DFT results

compound  space group  theory  calculated difference between the minimum direct gap and the fundamental gap with the optimally tuned hybrid functional [eV]
lanthanum dimolybdate  P1, no. 1  an optimally tuned hybrid (PBE-based, with a spin-orbit correction)  0.00
MgCdGe2As4  I-4  an optimally tuned hybrid (PBE-based, with a spin-orbit correction)  0.00